Q: What does HSE give for monoclinic Na2CuCoF7 in C2/c?
A: The mean altermagnetic splitting in HSE06 is 0.073 eV.

Task: estimate the a test of r²SCAN+U+rVV10's magnetic order (no splitting calculated) result for tetragonal CuAl2O4 in P42/mcm (remark: not an altermagnet, but too close in energy to one to be ranked).
Answer: mean altermagnetic splitting in HSE06 0.000 eV

Task: estimate the HSE result for tetragonal AlV2O4 in I41md.
Answer: mean altermagnetic splitting in HSE06 0.095 eV

Q: What does HSE give for tetragonal Mn4SiO10 in P-421m?
A: The mean altermagnetic splitting in HSE06 is 0.032 eV.

Q: What does a test of r²SCAN+U's magnetic order (no splitting calculated) give for tetragonal NiMoO4 in I41md (remark: not an altermagnet)?
A: The mean altermagnetic splitting in HSE06 is 0.000 eV.

Task: estimate the a test of r²SCAN+U's magnetic order (no splitting calculated) result for monoclinic VMo2O5 in Cc (remark: not an altermagnet, but too close in energy to one to be ranked).
Answer: mean altermagnetic splitting in HSE06 0.000 eV

Q: What does a test of r²SCAN+U's magnetic order (no splitting calculated) give for CuMgNi2O4 in I4/mmm (remark: not an altermagnet)?
A: The mean altermagnetic splitting in HSE06 is 0.000 eV.

Q: What does HSE give for hexagonal ordered MnTe0.5Se0.5 in P-6m2?
A: The mean altermagnetic splitting in HSE06 is 0.237 eV.